Computed values

| Crystal | Symmetry | Case | Method | Remark | Surface energy per unit area [J/m²] |
|---|---|---|---|---|---|
| Hf₃SiO₈(100) surface | P4̄3m | - | DFT (r2SCAN) | - | 1.6 |
| WMoSi₄(001) surface | P4/mmm | - | DFT (r2SCAN) | - | 2.6 |
| stannite CuZn2InS4 | I-42m | (101) surface | DFT (r2SCAN) | - | 0.6 |
| Sc₂Mg₂Ni(105) surface | I4/mmm | nonmagnetic calculation | DFT (r2SCAN) | - | 1.1 |
| CaMgGeO4 | Pnma | (201) surface | DFT (r2SCAN) | - | 1.2 |
| Ta₂Nb(112̄0) surface | P3̄m1 | - | DFT (r2SCAN) | - | 2.5 |
| Ba2HfTiO6 | Fm-3m | (110) surface | r²SCAN+rVV10 | - | 1.6 |
| RbBSe₃(110) surface | P2₁/c | - | DFT (r2SCAN) | - | 0.1 |
| Zr₂Co₃Ga(101̄2) surface | P6₃/mmc | - | DFT (r2SCAN) | - | 2.0 |
| BaLaGa₃O₇(221) surface | Cmm2 | - | DFT (r2SCAN) | - | 1.1 |
| Zr₂CoAl₃(112̄0) surface | R3̄m | - | DFT (r2SCAN) | - | 1.9 |
| Bi31MnO32Se16 | P4mm | (101) surface | DFT (r2SCAN) | - | 0.5 |
| AgVN₂(213) surface | I4̄2d | - | DFT (r2SCAN) | may be polar | 1.7 |
| wurtzite-derived zinc titanium nitride(320) surface | - | - | DFT (r2SCAN) | may be polar | 1.9 |
| Sc₂MgO(101̄1) surface | R3̄m | - | DFT (r2SCAN) | - | 1.3 |
| Sc₂RuRh(311) surface | Fm3̄m | - | DFT (r2SCAN) | - | 2.2 |
| Ga₂SbP(100) surface | P4̄m2 | - | DFT (r2SCAN) | - | 0.6 |
| LiIrAl₂(111) surface | Fm3̄m | - | DFT (r2SCAN) | - | 1.4 |
| Ni2Ga | P63/mmc | (0001) surface, no spin | DFT (r2SCAN) | - | 1.8 |
| Sr₄In₂N(112) surface | I4₁/amd | - | DFT (r2SCAN) | - | 0.6 |
| Y₂ThIr(101) surface | Pnma | - | DFT (r2SCAN) | - | 1.2 |
| Na₂PdS₂(021) surface | Cmc2₁ | - | r²SCAN+rVV10 | - | 0.6 |
| C4S2F12 | P21/c | (101) surface | r²SCAN+rVV10 | - | 0.1 |
| Cr₄Al(110) surface | I4/m | - | DFT (r2SCAN) | may be polar | 2.5 |
| ScZr₂N₂(001) surface | Immm | - | DFT (r2SCAN) | - | 1.9 |
| Zn₂ScSbO₆(0001) surface | R3 | - | DFT (r2SCAN) | may be polar | 1.6 |
| Y₂NiS(010) surface | Cmcm | nonmagnetic calculation | DFT (r2SCAN) | - | 0.7 |
| YSc₇In₈Se₁₆(001) surface | C2/m | - | DFT (r2SCAN) | may be polar | 0.5 |
| CaFeF₅(011) surface | P2₁/c | - | r²SCAN+U | - | 0.5 |
| Cs₂SiP₂(010) surface | Ibam | - | DFT (r2SCAN) | - | 0.1 |
| CdZnGe₂Sb₄(100) surface | I4̄ | - | DFT (r2SCAN) | - | 0.5 |
| GdInBr₆(111) surface | C2 | - | r²SCAN+rVV10 | - | 0.2 |